Calculated properties

At the r²SCAN+rVV10 level, Co(0001) bonded to rock salt-structured KBr(001) (remark: this method failed a lab check: a work of adhesion's change between two substrates) shows an interfacial work of separation of 0.46 J/m², a work of adhesion (capped at twice the metal surface energy) of 0.46 J/m² and an equilibrium wetting angle θ_eq of 145 °.

At the r²SCAN with HSE06 band edges level, TaB on top of Ga2AsP(001) (remark: this method failed its lab check) shows an n-SBH of 0.95 eV and a p-SBH of 0.86 eV.

At the r²SCAN+rVV10 level, Fm-3m Ir(111)/R-3m Sb2Te3(0001) shows a shortest interatomic distance across the interface of 2.56 Å and a dipole potential step across the interface of 1.03 eV.

According to r²SCAN with hybrid band edges, an Al0.9La0.1O1.5 gate dielectric on GaN (remark: a learned potential made the glass; this method failed a lab check: barrier for electrons) has an electron tunneling barrier of 2.565 eV.